Simulation summary

According to GGA-PBEsol, Cu2MnGaSe4 [I-4] has a density of states N(E) averaged over approximately E<sub>F</sub> ± 0.2 eV of 0.342 states/eV per atom, a spin polarisation of the electronic states near the Fermi level of 99.15 % and a largest local spin magnetic moment μ<sub>spin</sub> of 4.051 μ_B. According to r²SCAN, hafnium(III) nitride [P6<sub>3</sub>/mmc, hexagonal] (-1.6% axial strain in the [0001] direction) has a density of states N(E) averaged over approximately E<sub>F</sub> ± 0.2 eV of 0.224 states/eV per atom, a strain energy of 5.532 meV atom⁻¹ and a longitudinal stress in uniaxial tension (+) or compression (−) of -9.293 GPa. At the GGA-PBEsol level, HgSiN<sub>2</sub> [P3m1, trigonal] (ε<sub>biax</sub> = +2.4% in the (11-20) plane) (remark: doubtful) shows a density of states N(E) averaged over approximately E<sub>F</sub> ± 0.2 eV of 0.135 states/eV per atom. At the LDA (VWN) level, FePt<sub>3</sub> [Cmmm, orthorhombic] (ε<sub>biax</sub> = +4.5% in the (001) plane) shows a density of states N(E) averaged over approximately E<sub>F</sub> ± 0.2 eV of 1.098 states/eV per atom, a spin polarisation of the electronic states near the Fermi level of -36.24 % and a largest local spin magnetic moment μ<sub>spin</sub> of 3.142 μ_B. Experimentally, unstrained FePt3 (Cu3Au type, Pm-3m) has an ordered moment of 3.3 μB (for Fe, atomically ordered, neutron diffraction).